First-principles data

Li2Cu2TiS4 in I-42m, (001) surface, 16.8 Å film
functional: DFT-LDA
remark: doubtful: it includes the strain energy of another functional's geometry
surface energy per unit area: 0.59 J m⁻²

Mg$_{2}$Pt in I4/mcm
functional: r2SCAN+SOC
density of states within about 0.4 eV of the Fermi energy: 0.291 states/eV per atom

InGa$_{2}$AlO$_{6}$(100) surface in C2/c, slab thickness = 9.3 Å
functional: r2SCAN+rVV10
ionization potential (IP): 7.46 eV

MgGaAlSe$_{2}$S$_{2}$ in C2
functional: r²SCAN
volume: 23.8 A^3/atom